Q: What does r²SCAN give for Hf5Sn2 (Cmcm, no. 63)?
A: The shear modulus μ is 44 GPa and the Young's modulus of elasticity is 116 GPa.